Simulation summary

crystal; space group; method; result
La3RhSn; Amm2; r²SCAN; DOS at EF with SOC 0.53 per eV per atom
CoPd3; R-3m; r²SCAN; "reflectivity for light of wavelength 450 nm 63 %; reflectivity for light of wavelength 550 nm 68 %; reflectivity for light of wavelength 633 nm 69 %; reflectivity for light of wavelength 650 nm 69 %"
Sc4CoAu; C2/c; r²SCAN; E_f -0.41 eV per atom
AuClF2; Pnna; r2SCAN+rVV10; "electron effective mass along c 1.7 m_e; b-axis electron effective mass 3.1 m_e; a-axis electron effective mass 4.2 m_e"